boron (11-20) [R-3m]/lithium zinc nitride (110) [F-43m] heterojunction
functional: r2SCAN+rVV10 with HSE06 band edges
band offset VBM(B) − VBM(LiZnN): 1.69 eV
band offset CBM(B) − CBM(LiZnN): 1.84 eV

lithium nitride (10-10) [P6/mmm]/zinc sulfide (110) [F-43m] heterojunction
functional: r2SCAN+rVV10 with HSE06 band edges
band offset VBM(Li3N) − VBM(ZnS): 2.43 eV
band offset CBM(Li3N) − CBM(ZnS): 1.03 eV

La10Si8O3 (10-10) [P6/mmm] on top of ruthenium (0001) [P63/mmc]
functional: r2SCAN+rVV10
interface separation energy: 3.36 J/m2
d_min (film–substrate): 2.40 angstrom
V_CPD: -2.14 eV

niobium phosphide (101) [I41md] on top of Ba2NF (0001) [R-3m]
functional: r2SCAN+rVV10
d_min (film–substrate): 2.09 angstrom
interfacial dipole: 1.89 eV